Calculated properties

the gas-phase reaction GeCl3(NiPr2) → GeCl3(NHiPr) + propene was studied in r2SCAN-D4//PBE0-D3(BJ) (remark: not checked against measurements), where its activation enthalpy at 298 K (one step) equals 242.2 kJ/mol.
the gas-phase oxygen transfer Ir(acac) + N2O → IrO(acac) + N2 (acac: acetylacetonate) was studied in r2SCAN-D4//ωB97X-D3(BJ) (remark: the same calculation in ωB97M-V missed its lab check on activation energies; strong spin-orbit coupling is left out), where its activation enthalpy at 298 K (from separated reactants, triplet path) equals -23.4 kJ/mol.
Within r2SCAN-D4//ωB97X-D3(BJ), the gas-phase reaction HfI4 + Si(OOH)(OSiH3)3 → Hf(OOSi(OSiH3)3)I3 + HI (second reactant: a molecular model of a hydroperoxide; surface modeled: silica) (remark: not checked against measurements; another of the model's groups binds in the highest saddle, which may lie too low) is found to have an activation enthalpy at 298 K (from separated reactants, singlet path) of -27.8 kJ/mol.
Within PBE0-D3(BJ)//ωB97X-D3(BJ), the gas-phase ligand exchange MoF5 + SiH2Cl2 → MoClF4 + SiH2ClF (remark: not checked against measurements) is found to have an activation enthalpy at 298 K (from separated reactants, doublet path) of 13.2 kJ/mol.